Calculated properties

According to DFT-r2SCAN, a neutral copper-on-germanium antisite defect (Cu_Ge) in hexagonal CuGe (P63/mmc) (32-atom cell, Ge-rich) has an E_f of 0.25 eV.